First-principles data

Formula; Symmetry; Case; Functional; Remark; Energy of substitution [eV]
fluorite-type cobalt disilicide; -; Cd on the Co site (Cd(Co)), on 1 of 16 sublattice sites; r²SCAN+rVV10; -; 3.8
Ca2Ru3CoGe4; P-4m2; Fe substituting for Ru (site 1 of 3), 1 in 9; r²SCAN; -; 1.2
ScInTe2; R3m; Bi substituting for Te (site 1 of 2), 1 in 14; SG4; doubtful: it includes the strain energy of another functional's geometry; 1.4
Y2RhNi3Ga4; C222; Hg substituting for Ga (site 1 of 3), 1 in 12; HSE06; doubtful: it includes the strain energy of another functional's geometry; 1.2
zirconium oxide; P4₂/nmc, no. 137; Au on the Zr site (Au(Zr)), on 1 of 16 sublattice sites; TM; doubtful: it includes the strain energy of another functional's geometry; 12.3
Zr2MoB6; P6/mmm; Ti substituting for Zr, 1 in 12; HSE06; doubtful: it includes the strain energy of another functional's geometry; -0.3
Nb6WIr; Amm2; V substituting for Nb (site 1 of 4), 1 in 24; r²SCAN; -; 0.2
Y4CSn2; I4/mmm; Ga substituting for Sn, 1 in 10; PBEsol; -; 1.1
magnesium methanide; Fm3̄m, no. 225; Nb on the Mg site (Nb(Mg)), on 1 of 32 sublattice sites; PBEsol; doubtful; 1.4
AgInSe2; R-3m; Bi substituting for Se, 1 in 26; LDA; doubtful: it includes the strain energy of another functional's geometry; 1.3
Ca-Cu-Bi compound CaCuBi; P4/nmm, no. 129; Sb on the Bi site (Sb(Bi)), on 1 of 8 sublattice sites; r²SCAN+SOC; doubtful: it includes the strain energy of another functional's geometry; -0.7
Sn₄GeS₄Se₆; P3m1, no. 156; Bi on the Sn site (Bi(Sn)) (site 2 of 4), on 1 of 12 sublattice sites; rVV10; -; 0.8
Ti-Sn compound Ti₅Sn₂; C2/m, no. 12; Nb on the Ti site (Nb(Ti)) (site 1 of 3), on 1 of 20 sublattice sites; r²SCAN; -; 0.3
Sc-Cu-Ga compound Sc₂Cu₃Ga; R3̄m, no. 166; Si on the Ga site (Si(Ga)), on 1 of 4 sublattice sites; PBEsol; -; -0.5
HfPtSi (hafnium platinum silicide); Pnma, no. 62; Ga on the Si site (Ga(Si)), on 1 of 8 sublattice sites; HSE06; -; 0.7
Au-Al compound AuAl; P3̄1m, no. 162; Tl on the Al site (Tl(Al)), on 1 of 18 sublattice sites; r²SCAN; -; 1.7
Cr3Ge; Pm-3n; Sn substituting for Ge, 1 in 8; HSE06; doubtful: it includes the strain energy of another functional's geometry; 1.9
Cu₂HfSe₂Te; P1̄, no. 2; I on the Se site (I(Se)) (next to 3 Cu and 1 Hf), on 1 of 8 sublattice sites; PBEsol; -; 0.9
Ni-Ag compound NiAg₈; I4/mmm, no. 139; Pt on the Ag site (Pt(Ag)) (next to 10 Ag and 2 Ni), on 1 of 24 sublattice sites; PET-OMAD-S (machine-learned potential); -; -0.1
V5S4; I4/m; Br substituting for S, 1 in 12; r²SCAN-L; doubtful: it includes the strain energy of another functional's geometry; 2.3
Ca-Cu-In-Ga compound Ca₂Cu₃InGa₄; P4̄m2, no. 115; Pb on the In site (Pb(In)), on 1 of 4 sublattice sites; r²SCAN; -; 0.5
enargite Cu₃AsS₄; -; Te on the Cu site (Te(Cu)) (site 2 of 2), on 1 of 12 sublattice sites; PBEsol; -; 2.3
Ni-In-Sn compound Ni₆InSn; P6̄m2, no. 187; Pd on the Ni site (Pd(Ni)) (site 2 of 2), on 1 of 18 sublattice sites; LDA; doubtful: it includes the strain energy of another functional's geometry; -0.1
perovskite YGaO₃; Pnma, no. 62; Hf on the Y site (Hf(Y)), on 1 of 8 sublattice sites; HSE06; doubtful: it includes the strain energy of another functional's geometry; 3.2
La₂Pd₂O₅ (lanthanum palladium oxide); P4₂/m, no. 84; Ag on the Pd site (Ag(Pd)), on 1 of 8 sublattice sites; PET-OMat-S (machine-learned potential); -; 1.1
Ca-Au compound Ca₃Au₄; R3̄, no. 148; Zn on the Au site (Zn(Au)) (site 1 of 3), on 1 of 16 sublattice sites; GAM; doubtful: it includes the strain energy of another functional's geometry; 1.0
Ag3PSe4; Pmn21; Cr substituting for Ag (site 2 of 2), 1 in 12; MACE-MPA-0 (machine-learned potential); -; 0.3
pilsenite (Bi₄Te₃); R3̄m, no. 166; Ti on the Bi site (Ti(Bi)) (3-fold site), on 1 of 16 sublattice sites; LDA; doubtful: it includes the strain energy of another functional's geometry; 1.3
RuNi3Al4; Cmmm; Au substituting for Ru, 1 in 4; rev-vdW-DF2; doubtful: it includes the strain energy of another functional's geometry; 1.0
Co2Zr3Si4; C2/m; Hf substituting for Zr (13-fold site), 1 in 9; PBEsol; -; 0.1
SrSc₂Te₄ (strontium scandium telluride); P2₁/m, no. 11; Ba on the Sr site (Ba(Sr)), on 1 of 4 sublattice sites; r²SCAN; -; -0.2
Ga3Al3N4P2; P-4m2; Se substituting for P, 1 in 8; BLYP+D3(BJ); doubtful: it includes the strain energy of another functional's geometry; 0.7